Computed values

r2SCAN, against HSE06's band edges gives interstitial H in AgAl5S8 in F-43m a defect's donor level, below the conduction-band bottom of 1.03 eV, a defect's acceptor level, above the valence-band top of 1.36 eV, a defect's deepest level, from the nearer band edge of 1.03 eV and a formation energy of interstitial H⁺ at the valence-band top of 0.79 eV.
r2SCAN+rVV10 gives SrEr₂Se₄ in Pnma a density of 6.53 g/cm³ and an energy above competing phases of -35 meV/atom. Experiment gives it a density of 6.44 g/cm³ (CaFe2O4 type, X-ray density).
r²SCAN predicts that Ta₄W₄CuCd in C2/m has a volume of 16.7 Å³ per atom.
r2SCAN+rVV10 gives Sc7Zr2N6 in P-31m a density of 4.53 g/cm³, an energy above competing phases of 45 meV/atom, a cohesive energy of 6.45 eV/atom and a states at Fermi level of 0.24 per eV per atom.
r²SCAN gives CdAl₃Sb₃Se in R3m a bulk modulus of 52 GPa.
r²SCAN predicts that BeSe in R3m has an energy of formation of -0.93 eV per atom.
r2SCAN+rVV10 gives Nb₁₆Sn₅C₁₂ in P6̄m2 a bulk modulus of 207 GPa.
r2SCAN+rVV10 predicts that the (0001) surface of Si3O3(PO4)2 in P-3c1 has an ionization potential of 9.79 eV.
r2SCAN+rVV10 gives BiAl₂Te₄ in P4̄n2 a density of 5.21 g/cm³, an energy above competing phases of 154 meV/atom and a cohesive energy of 3.18 eV/atom.
r²SCAN gives Sc₅Ti₄N₇ in R3̄m a volume of 11.8 Å³ per atom.
r²SCAN gives V_{Ga}× in CoGa₂S₄ in I4̄ a change of the net moment by a vacancy of 1 μB.
r2SCAN+rVV10 gives KBa2As in Cmcm an energy of formation of -0.69 eV per atom.
HSE predicts that Cs₃P₇ in P4₁ has a calculated band gap of 3.10 eV.
r2SCAN+rVV10 predicts that the (100) surface of NiSnF8 in P-1 has a semilocal ionisation energy of 10.70 eV and a semilocal electron affinity of 9.17 eV.
HSE gives cubic PbTiO₃ in Pm3̄m a calculated least direct gap of 2.74 eV and a calculated band gap with spin-orbit coupling of 2.69 eV.
HSE gives NiAs₂O₆ in P3̄1m an energy of formation of -1.32 eV per atom.
HSE06, as a correction to r2SCAN+rVV10 predicts that a (011̄5)-oriented Ba₃H₂Si₂O₆ surface in R3̄m (against: Si) has an ionisation energy by HSE06 of 6.42 eV and an electron affinity by HSE06 of 0.50 eV.
r²SCAN gives orthorhombic TiNiSi a calculated band gap of 0.00 eV.
r²SCAN gives CrGaB in Cmcm a bulk modulus of 175 GPa.
r²SCAN predicts that a (001)-oriented WRu₂Ir surface in Cmcm has a work function of 4.88 eV.
HSE predicts that AlIrCl₆ in Fdd2 has a calculated least direct gap of 3.84 eV and a calculated band gap with spin-orbit coupling of 3.74 eV.
r2SCAN+rVV10 predicts that a (0001)-oriented RbY₂Te₃ surface in P6₃/mmc has a work function of 1.83 eV.
r²SCAN gives MoSn₁₅Ge₈Si₇As in P1 a shear modulus of 31 GPa and a Young's modulus of 79 GPa.
r2SCAN+rVV10 gives HgCd₂SeS₂ in Cmc2₁ a density of 5.98 g/cm³, an energy above competing phases of 29 meV/atom and a cohesive energy of 2.62 eV/atom.
DD-RSH-CAM with spin-orbit coupling gives ZnBeO₂ in I4̄2d a calculated band gap of 6.31 eV.
r²SCAN gives Sr₂Al₂C₂O in R3̄m a density of 4.27 g/cm³, an energy above competing phases of 8 meV/atom and a cohesive energy of 5.12 eV/atom.
r²SCAN predicts that the (11-21) surface of Zr3Ru3SiP2 in P-62m has a surface energy of 1.88 J/m².
r2SCAN+rVV10 gives a (001)-oriented SrBiO₂Cl surface in I4mm (remark: may be polar) a surface energy of 0.51 J/m².
r²SCAN gives NaMn₅Ir₄As in P4/nmm a density of 11.30 g/cm³, an energy above competing phases of 143 meV/atom, a cohesive energy of 4.80 eV/atom and a states at Fermi level of 0.47 per eV per atom.
r²SCAN predicts that V_{S}× in Ca₉As₂S₆ in Pnma has a change of the net moment by a vacancy of 0.00 μB.
r2SCAN+rVV10 gives a (0001)-oriented Bi₄Te₃Se₃ surface in R3m a surface energy of 0.16 J/m².
r²SCAN gives TiTa₆V₁₂WS₃₈ in P3 a volume of 19.3 Å³ per atom.